DFT results

MgFeRhO₄ (#91) (at 600 kelvin) was studied in r2SCAN+U, where its frequency below which phonons contribute 50% of κ_L equals 72 1/cm and its frequency below which phonons contribute 90% of κ_L equals 124 1/cm.
Holes in Ba₂Ca₃Bi₄ (#14) was studied in r2SCAN with spin–orbit coupling (remark: The undoped crystal's own electrons and holes change the coefficient by 10 μV/K or more up to 10¹⁸ per cm³ at 300 K, up to 10¹⁹ at 600 K and up to 10²⁰ at 900 K, and the second set's often at heavier doping and lower temperature too. Those values hang on the gap, and on giving electrons and holes the same relaxation time. r2SCAN usually makes a gap too narrow. HSE06 gives these bands a gap of 0.31 eV), where its thermoelectric power (TEP) at room temperature with doping of 1e+18 per cubic centimetre equals 408 μV K⁻¹, its thermoelectric power (TEP) at room temperature with doping of 1e+19 per cubic centimetre equals 279 μV K⁻¹, its thermoelectric power (TEP) at room temperature with doping of 1e+20 per cubic centimetre equals 116 μV K⁻¹ and its thermoelectric power (TEP) at room temperature with doping of 1e+21 per cubic centimetre equals 12 μV K⁻¹.
Within r²SCAN, BaAl₂SiS₆ (#1) (remark: signs depend on the cell's orientation) is found to have a Pockels coefficient r13 of 0.62 pm/V, a Pockels coefficient r31 of 0.51 pm/V, a Pockels coefficient r41 of 0.46 pm/V, a Pockels coefficient r52 of 0.42 pm/V, a Pockels coefficient r63 of 0.40 pm/V and a Pockels coefficient r53 of 0.35 pm/V.
PdSnS (#198) was studied in r²SCAN, where its max. longitudinal piezo coefficient e equals 0.07 C/m², its maximum d_33 over all directions equals 0.8 pC/N, its maximum shear piezoelectric charge constant equals 1.4 pC/N, its magnitude of d_h equals 0.0 pC/N, its largest longitudinal piezoelectric voltage constant equals 2.3 mV m/N and its largest squared thickness coupling factor equals 0.0 %.
Ag₈SF₆ (#148) was studied in r2SCAN with spin–orbit coupling (remark: The undoped crystal's own electrons and holes change the coefficient by 10 μV/K or more up to 10¹⁸ per cm³ at 300 K, up to 10²⁰ at 600 K and up to 10²⁰ at 900 K, and the second set's often at heavier doping and lower temperature too. Those values, of which some even have their sign reversed, hang on the gap, and on giving electrons and holes the same relaxation time. r2SCAN usually makes a gap too narrow. HSE06 gives these bands a gap of 1.08 eV), where its intrinsic Seebeck coefficient at room temperature with DOS scattering equals -513 μV K⁻¹, its intrinsic Seebeck coefficient at 600 K with DOS scattering equals -262 μV K⁻¹ and its intrinsic Seebeck coefficient at 900 K with DOS scattering equals -187 μV K⁻¹.
Y2CSe (R-3m) was studied in r²SCAN, where its first moment of the normalized yttrium partial phonon density of states equals 159 1/cm, its first moment of the normalized carbon partial phonon density of states equals 379 1/cm and its first moment of the normalized selenium partial phonon density of states equals 152 1/cm.
Within r2SCAN with spin–orbit coupling, ScSeS (#12) (remark: The undoped crystal's own electrons and holes change the coefficient by 10 μV/K or more up to 10¹⁹ per cm³ at 600 K and up to 10²⁰ at 900 K, and the second set's often at heavier doping and lower temperature too. Those values hang on the gap, and on giving electrons and holes the same relaxation time. r2SCAN usually makes a gap too narrow. HSE06 gives these bands a gap of 0.89 eV) is found to have an intrinsic Seebeck coefficient at room temperature with DOS scattering of 99 μV K⁻¹, an intrinsic Seebeck coefficient at 600 K with DOS scattering of -95 μV K⁻¹ and an intrinsic Seebeck coefficient at 900 K with DOS scattering of -121 μV K⁻¹.
Li₂SnSe₃ (#9) was studied in r2SCAN and r2SCAN+rVV10, where its ε_inf equals 5.20, its vibrational part of the static dielectric constant equals 2.83, its real part of the refractive index equals 2.28, its birefringence δ equals 0.110, its electronic zero-frequency reflectivity R(0) equals 0.152 and its electronic polarisability equals 21.1 Å³ per formula unit.
Within r2SCAN with spin–orbit coupling, conduction electrons in molybdenum(VI) oxide (#7) is found to have a maximum S²σ/τ at room temperature of 20 ×10¹⁰ W/(m K² s), a maximum S²σ/τ at 600 K of 41 ×10¹⁰ W/(m K² s) and a maximum S²σ/τ at 900 K of 50 ×10¹⁰ W/(m K² s).
Within r²SCAN, Hf₃O₃N₂ (#63) (at 300 kelvin) is found to have an intragranular κ_lat along the a axis (grain size 100 nm) of 8.8 W m⁻¹ K⁻¹, a κ_L ∥ b (within one 100 nm grain) of 5.3 W m⁻¹ K⁻¹ and a lattice thermal conductivity along the c axis within a single 100 nm grain of 9.2 W m⁻¹ K⁻¹.
AgCoS₂ (#166) was studied in r²SCAN, where its highest polar longitudinal optical phonon frequency equals 408 1/cm.
Within r²SCAN, BaCuF5 (Immm) (at 300 K) is found to have a median phonon group velocity (heat-carrying modes, κ_max direction) of 1.9 km s⁻¹ and a median lifetime of phonons carrying heat along the best-conducting direction of 1.2 ps.